Within PBEsol, orthorhombic TiNb₄N₅ (#38) (remark: without LO-TO splitting) is found to have an ω_max(Γ) of 567 cm⁻¹. Within r²SCAN, monoclinic TlSc₂O₄F (#12) (remark: without LO-TO splitting) is found to have an ω_max(Γ) of 600 cm⁻¹.